Formula & Case & Theory & Surface formation energy [J/m^2] \\
\hline
AlB2-type TaB$_2$ & (10$\bar{1}$1) face & DFT (r2SCAN) & 1.51 \\
β-YF$_3$ & (121) face & DFT (r2SCAN) & 0.85 \\